hydroxylated (101) surface of α-cristobalite SiO₂ with 4.9 single silanol groups nm⁻², etch step (*O)3Si(OH) + HI(g) → (*O)3SiI + H2O(g) (HI replacing OH), lateral cell area of 1.63 nm² by r2SCAN+rVV10 → ZPE correction to Ea (from the adsorbed state) 0.11 eV, ZPE(TS) − ZPE(separated reactants) 0.15 eV, ΔZPE of adsorption before reaction 0.04 eV, zero-point vibrational energy correction to the overall reaction energy, separated reactants to separated products 0.06 eV
unsupported 8-cation-layer HfO₂ (112) slab cleaved from the tetragonal P42/nmc phase, uncapped and unpassivated, modeled in a 2×1 cell, hkl referred to a 3.6 × 3.6 × 5.2 Å unit cell by r2SCAN+rVV10 (remark: not checked against measurements; it may have no barrier to the lower form; only metastable; the k-mesh can miss a band edge) → bulk-referenced electron affinity (average of the two surfaces) 2.08 eV
the gas-phase dissociative ionization e⁻ + SiMeF → SiF⁺ + CH3 + 2 e⁻ by ωB97M-V//ωB97X-D3(BJ) (remark: not checked against measurements) → thermodynamic threshold energy at 0 K 10.44 eV
adsorbate-free Ru(0001), O atom (in C5H7CuO2; bonded to C and Cu) of the adsorbed product of the step Cu(acac)2 → Cu(acac)* + acac*, adsorbed at an areal density of 0.99/nm² by PBEsol ΔSCF on r2SCAN+rVV10 geometries (remark: its lab check passed, but had no case like this; the product may have lower forms) → Fermi-referenced O 1s XPS binding energy calibrated to a single measured peak 531.22 eV
rutile TiO₂ with 2 Ti replaced by Y and 1 oxygen vacancy in a supercell of 8 formula units, most stable configuration found, (001)-oriented film, +2% in-plane biaxial strain, Imm2 symmetry by DFT-PBEsol (remark: not checked against measurements) → deformation energy vs. the unstressed lattice 19.3 meV per formula unit, in-plane stress (σxx + σyy)/2 (tensile positive) 4.3 GPa
gaseous CHFBr2⁺, doublet, rearranged, cation of: dibromofluoromethane by ωB97X-D3(BJ) → r(C-H) 1.088 Å, r(C-F) 1.303 Å, C-Br distance (min.) 1.939 Å
amorphous InGaZnO4 of low density (5.53 g/cm³), O atom (bonded to 2 Ga and 1 Zn; 3.74 Å from the defect) at interstitial H (charge +1; as a hydroxyl; nearest metals Ga at 2.3 Å, Zn at 2.6 Å, Zn at 2.9 Å, Zn at 3.6 Å and Zn at 3.6 Å) by DFT-r2SCAN (remark: not checked against measurements; a learned potential made the glass; includes a lasting rearrangement of the glass; without the cell's charged background, about 0.2 eV higher per unit of positive charge; with the core hole its sign may differ) → initial-state oxygen 1s core-electron binding energy minus its mean value in the film without defects -0.28 eV, O 1s binding energy shift in the initial-state approximation, relative to the same atom without the defect -0.02 eV
amorphous Al2O3 with 7.2 OH per nm², HfCl4 adsorbed on a full inhibitor layer of aniline (bound by aniline + OH* → C6H6N* + H2O; 4.5 per nm²), less one molecule per cell,, 1.11 nm² cell by transition-state theory on ωB97M-V//r2SCAN+rVV10 (remark: not checked against measurements; one patch of a glass that a learned potential made; the slab has a lower form; with estimated vibrations) → Arrhenius E_des for intact molecular desorption at 250 °C 1.79 eV, log10 of the rate coefficient for molecular desorption in s⁻¹ at 150 °C -4.3, log10 of the rate coefficient for molecular desorption in s⁻¹ at 250 °C -0.2, log10 of the rate coefficient for molecular desorption in s⁻¹ at 350 °C 2.5
Al vacancy on the Al/Sc-terminated (211) surface of L1_2 Al₃Sc, unreconstructed surface, lowest-energy termination by DFT-r2SCAN (remark: this method missed its lab check on pure metals' adatoms; a lower path may exist; uses lower magnetic states in which it wasn't relaxed) → hopping barrier across [01-1] 2.41 eV, diffusion activation energy Q = E_f + Em across [01-1], stoichiometric crystal at 300 °C 3.13 eV
adsorbate-free Rh(111), surface Rh atom (bonded to 9 Rh, and to Cl and Si of the adsorbate; 0.1 Å above the adsorbate-free surface's top heavy atom; one of 2 alike) beside reacted Si2Cl6 (split into 2 × Cl2Si (on Rh) and 2 × Cl (on Rh)), adsorbed at an areal density of 1.01/nm² by r2SCAN+rVV10 (remark: other products may be lower) → shortest Rh–Rh bond 2.64 Å, d_max(Rh–Rh) 2.73 Å, surface–adsorbate Rh–Cl bond length 2.58 Å, surface–adsorbate Rh–Si bond length 2.84 Å
Si(100)-(2×1):F with F–Si–Si–F dimers, O atom (bonded to Mo) of intact adsorbed MoO2Cl2, adsorbed at an areal density of 0.85/nm² by r2SCAN ΔSCF on r2SCAN+rVV10 geometries (remark: not checked against measurements; a bond of the surface opens) → O 1s XPS shift due to initial-state effects, relative to Mo-bound O in MoO₂Cl₂ vapor 0.80 eV
OH-covered β-Ga₂O₃(010) (terminal hydroxyl density 5.8 nm⁻², bridging hydroxyl density 5.8 nm⁻²), surface Ga atom (bonded to 4 O, and to N of the adsorbate; 1.8 Å below the adsorbate-free surface's top heavy atom) beside the adsorbed product of the step OH* + aniline → NHPh* + H2O, adsorbed at an areal density of 0.73/nm² by r2SCAN ΔSCF on r2SCAN+rVV10 geometries (remark: its lab check passed, but had no case like this; the product may have lower forms) → Ga 2p3/2 core-level shift with respect to the substrate line -0.27 eV, initial-state component of the Ga 2p3/2 binding energy shift with respect to the substrate line -0.17 eV, ΔBE_final(Ga 2p3/2) vs. substrate peak -0.10 eV
4H-SiC, substitutional Cr on the Si site, 4H phase, Si h-site, charge q = 0, 2 unpaired spins, defect density 1e20 cm⁻³ by r2SCAN + T-matrix and Boltzmann transport (remark: this method missed its lab check; leaves out scattering by the defect's spin or reorientation) → mean phonon-defect scattering rate at 2 THz (mass perturbation only) 0.056 ns⁻¹, mean phonon-defect scattering rate at 3 THz (mass perturbation only) 0.32 ns⁻¹, mean phonon-defect scattering rate at 4 THz (mass perturbation only) 1.3 ns⁻¹, mean phonon-defect scattering rate at 6 THz (mass perturbation only) 14 ns⁻¹, mean phonon-defect scattering rate at 8 THz (mass perturbation only) 82 ns⁻¹, mean phonon-defect scattering rate at 12 THz (mass perturbation only) 42 ns⁻¹
clean (110) surface of molybdenum, one impact of a neutral 15 eV Ar atom, target at 0 K, bombarded at normal incidence, line of incidence 0.87 Å from Mo in the surface plane and 0.84 Å from Mo 2.1 Å beneath it, depth zero at the highest host atom, negative on the vacuum side by r2SCAN molecular dynamics (remark: one trajectory, not a mean) → slab kinetic energy at 1.3 fs 0.00 eV, slab kinetic energy at 8.9 fs 0.00 eV, slab kinetic energy at 16.6 fs 0.00 eV, slab kinetic energy at 24.3 fs 0.01 eV, slab kinetic energy at 32.9 fs 0.37 eV, slab kinetic energy at 37 fs 1.87 eV
gaseous Co(OMe), name: methoxocobalt by ωB97M-V//ωB97X-D3(BJ) (remark: not checked against measurements; a ground state's spin is unsure; spin-contaminated; not a one-electron transition, so may not be a spectrum's first strong band) → vertical IP 7.79 eV
the gas-phase dissociative electron attachment e⁻ + InH2(NEt2) → InH2⁻ + NEt2 by PBE0-D3(BJ)//ωB97X-D3(BJ) (remark: not checked against measurements) → thermodynamic threshold energy at 0 K 1.19 eV
isolated slab with 7 metal-atom layers built from bulk antipolar Pbca ZrO₂ in the (210) orientation, indexing cell: 10.1 × 5.3 × 5.1 Å, adsorbates: none by r2SCAN+rVV10 (remark: not checked against measurements) → average metal–oxygen bond distance for O bonded to 2 cations on the side with the higher vacuum level 2.01 Å, average Bader charge of 2-fold cation-coordinated oxygen at the higher-vacuum-level surface -1.27 e, average metal–oxygen bond distance for O bonded to 3 cations on the side with the higher vacuum level 2.16 Å, average Bader charge of 3-fold cation-coordinated oxygen at the higher-vacuum-level surface -1.32 e
bare GaAs(110), C atom (bonded to 2 H, C and S) of intact adsorbed EtSH, coverage 0.74 per nm² by r2SCAN+rVV10 → C–H bond length 1.09 Å, bond length d(C-C) 1.52 Å, C–S bond length 1.83 Å, vertical distance above the highest heavy atom of the adsorbate-free surface 2.8 Å
HfAl₂O₅ in the amorphous state, reaction Al-O + NH3 → Al-NH2 + H-O of one molecule with one Al-O bond, one representative bond, d(Al–O) = 1.85 Å, forming ∠Al–O–Al = 100° and 131°, attacked Al bound to 5 O, leaving O to 3 Al by transition-state theory on r2SCAN+rVV10 (remark: not checked against measurements; a learned potential made the glass; other bonds change too; the search is unsure in glasses with a metal; rough, as the saddle's unstable mode wasn't resolved; no tunnelling or back reaction) → common logarithm of the rate per bond in s⁻¹ at sorption equilibrium with 1 bar of gas at 400 °C -15.7, common logarithm of the rate per bond in s⁻¹ at sorption equilibrium with 1 bar of gas at 900 °C -7.0
a-Si₃N₄ with 4.3 NH₂/nm² and 4.3 NH/nm², etch step (*N)2(*NH)SiF + H2O(g) → (*N)(*NH)SiF(OH) + *NH (H2O breaking the Si-N back bond (to *N)), attack on the 1.82 Å bond of the Si with pre-reaction bonds to F (1.61 Å) and N (1.70, 1.78, 1.82 Å), in a cell of 1.16 nm² by transition-state theory on rev-vdW-DF2//r2SCAN+rVV10 (remark: r2SCAN+rVV10 missed its lab check on barriers; its edge-sharing tetrahedra may be unusually reactive; one patch of a glass that a learned potential made; one site of one small amorphous model; the surface is metastable, as it has a lower form) → log10 of the reaction rate per free site in s⁻¹ from the gas phase at 1 Torr and 250 °C -5.3, log10 of the reaction rate per free site in s⁻¹ from the gas phase at 1 Torr and 600 °C -2.6, log10(k/s⁻¹) for barrier crossing from the adsorbed state at 25 °C -11.4, log10(k/s⁻¹) for barrier crossing from the adsorbed state at 250 °C -1.6, log10(k/s⁻¹) for barrier crossing from the adsorbed state at 600 °C 3.5
Cu in Fm-3m, jump of one solute V atom into a neighboring Cu vacancy, 2.53 Å jump with fractional vector 0, 0.5, 0.5 by r2SCAN + a wind-force scattering model (remark: this method missed its lab check; rough, as its electronic state may switch along the path; the functionals differ widely; not relaxed in its magnetic state) → electromigration wind-force coefficient K, Z*_wind × ρ, with j parallel to the jump vector (negative = force in the direction of electron flow) -394 μΩ-cm
3-layer stack of H-MoTe2 in AbA BcB AbA stacking, stacking listed bottom to top, anions in uppercase by rev-vdW-DF2 with spin-orbit coupling (remark: not checked against measurements) → proportion of the conduction-band-edge state localised in layer 2 from the bottom 39 %, proportion of the conduction-band-edge state localised in layer 3 from the bottom 30 %
gaseous Ru(acac), name: (acetylacetonato)ruthenium by ωB97M-V//ωB97X-D3(BJ) (remark: not checked against measurements; a ground state's spin is unsure; spin-contaminated) → vertical electron affinity 0.15 eV
diamond-cubic Ge in Fd-3m, Pb on Ge's site, neutral, 1e20 defects/cm³ by r2SCAN + T-matrix and Boltzmann transport (remark: this method missed its lab check) → average inverse relaxation time for phonon-defect scattering at 0.5 THz (force-constant change ΔK only) 0.0050 ns⁻¹, average inverse relaxation time for phonon-defect scattering at 1 THz (force-constant change ΔK only) 0.090 ns⁻¹, average inverse relaxation time for phonon-defect scattering at 1.5 THz (force-constant change ΔK only) 0.96 ns⁻¹, average inverse relaxation time for phonon-defect scattering at 2 THz (force-constant change ΔK only) 35 ns⁻¹, average inverse relaxation time for phonon-defect scattering at 3 THz (force-constant change ΔK only) 24 ns⁻¹, average inverse relaxation time for phonon-defect scattering at 4 THz (force-constant change ΔK only) 4.0 ns⁻¹